DFT results

Formula  Space group  Case  Functional  Remark  Formation enthalpy [eV]
Hf$_3$Sn$_2$Se$_5$Te$_5$  P1, #1  neutral interstitial tellurium ($\mathrm{Te_{i}}$), supercell size: 30 atoms, reference: pure elements  HSE06+D3(BJ)  doubtful: it includes the strain energy of another functional's geometry  1.05
MgLa2Ge2  P4/mbm  neutral La-on-Mg antisite, 30-atom cell, from the pure elements  PBEsol  -  0.50
NiZn$_2$O$_4$  Imma, #74  neutral zinc monovacancy (VZn) (6-fold site), supercell size: 28 atoms, reference: pure elements  r2SCAN-L  doubtful: it includes the strain energy of another functional's geometry  5.00
Pb6SSe2Te3  P1  neutral F interstitial, 24-atom cell, from the pure elements  r2SCAN  doubtful: it includes the strain energy of another functional's geometry  -2.19
K2LiAs  Cmcm  neutral As-on-Li antisite, 32-atom cell, from the pure elements  r2SCAN  -  0.58
Ag2CdSnSe4  Pm  neutral Sn-on-Cd antisite, 32-atom cell, from the pure elements  r2SCAN+SOC  doubtful: it includes the strain energy of another functional's geometry  0.30
Hf$_2$Zr$_2$TaS$_{10}$  P-3m1, #164  neutral sulfur monovacancy (VS) (site 1 of 5), supercell size: 45 atoms, reference: pure elements  optB88-vdW  doubtful: it includes the strain energy of another functional's geometry  3.83
Ca$_2$AsI  R-3m, #166  neutral calcium monovacancy (VCa), supercell size: 28 atoms, reference: pure elements  SevenNet-l3i5 (machine-learned potential)  -  3.42
Ti$_3$Ga  Pm-3n, #223  neutral gallium-on-titanium antisite (GaTi), 32-atom supercell, Ga-rich conditions  PET-MAD-S 1.6 (machine-learned potential)  -  -0.46
In$_2$Ga$_2$S$_3$Se  R3m, #160  neutral interstitial oxygen ($\mathrm{O_{i}}$), supercell size: 32 atoms, reference: pure elements  rVV10  -  -0.35
Sc$_3$RuGa$_2$Al$_3$  P31m, #157  neutral interstitial hydrogen ($\mathrm{H_{i}}$), supercell size: 27 atoms, reference: pure elements  PET-MAD-S 1.6 (machine-learned potential)  doubtful: a label or description may not fit the structure that was computed  -0.15
Hf$_5$ZrC$_3$N$_3$  Amm2, #38  neutral carbon-on-nitrogen antisite (CN) (next to 5 Hf and 1 Zr), supercell size: 24 atoms, reference: pure elements  HSE06  doubtful: it includes the strain energy of another functional's geometry  1.33
Mg$_2$Cd$_4$S$_3$Se$_3$  P3m1, #156  neutral selenium monovacancy (VSe) (next to 1 Cd and 3 Mg), supercell size: 48 atoms, reference: pure elements  AM05  doubtful: it includes the strain energy of another functional's geometry  3.57
MoCo5PtAl  Amm2  neutral Co vacancy (site 3 of 3), 32-atom cell, from the pure elements  r2SCAN  doubtful: it includes the strain energy of another functional's geometry  1.32
NaY2AgSe4  P2/m  neutral Ag vacancy, 32-atom cell, from the pure elements  AM05  doubtful: it includes the strain energy of another functional's geometry  0.45
Ca$_4$Ag$_3$Ge  R-3m, #166  neutral silver monovacancy (VAg) (next to 6 Ag and 8 Ca), supercell size: 32 atoms, reference: pure elements  MACE-MPA-0 (machine-learned potential)  -  0.77